First-principles data

When VTa2B4 (Immm, #71) is calculated with DFT-PBEsol, the formation energy is -0.8 eV per atom.
When NbOIBr2 (C2, #5) is calculated with HSE06+D3(BJ), the mean electron effective mass is 4.64 electron masses.
When FeV2NbTi2 (C2/m, #12) is calculated with PET-OMat-S (machine-learned potential), the transverse speed of sound in a polycrystal is 2.929 km/s and the elastic Debye temperature is 395.2 K.
When GaPdSrBa (R3m, #160) is calculated with DFT-PBEsol, the resistivity at 300 K is 60 μΩ cm.
When Zr3Pd4P4 (I-42m) is calculated with DFT-PBEsol, the formation energy is -0.9 eV per atom.
When Ti3N4 (R-3m) is calculated with DFT-PBEsol, the lowest optical phonon at the zone centre (negative if imaginary) is -44.14 cm⁻¹.
We ran rev-vdW-DF2 on SrAl2Po4 (I422) and found that its mean electron effective mass is 0.23 electron masses.
We ran SOGGA on AlB2-type yttrium disilicide (+1.6% strain along [0001], no Poisson relaxation) (remark: without LO-TO splitting) and found that its highest zone-center phonon frequency is 428 cm⁻¹.